## amorphous SiO2 surface with 4.1 fluorine atoms per square nanometer, etch step (*O)2SiF2 + HF(g) → (*O)SiF3 + *OH (HF breaking the Si-O back bond; once the site has reacted with 1 HF), attack on the 1.60 Å bond of the Si with pre-reaction bonds to F (1.56, 1.57 Å) and O (1.60, 1.60 Å), in a cell of 1.45 nm²
RPBE//r2SCAN+rVV10 results
remark: r2SCAN+rVV10 missed its lab check on barriers; one patch of a glass that a learned potential made; one site of one small amorphous model; the surface is metastable, as it has a lower form
activation barrier relative to the adsorbed reactants: 1.26 eV
TS energy relative to isolated reactants: 1.41 eV
ΔE‡_rev: 1.38 eV
overall activation barrier ΔE‡ (largest uphill difference between any state and a subsequent one): 1.41 eV

## Ge(100) (2×1) surface with two H per dimer, one on each dimer atom, reaction Ge-H* + Hf(NMe2)4 → Ge-NMe2* + HfH(NMe2)3 (ligand's swap with surface hydrogen), cell cross-section 1.28 nm² parallel to the surface
ωB97M-V//r2SCAN+rVV10 results
remark: not checked against measurements; a lower path may exist
energy barrier from a local minimum to a saddle point, largest along the path: 1.05 eV
ETS relative to separated reactants: 0.25 eV
barrier of the reverse reaction, largest rise from a local minimum to a saddle point: 0.36 eV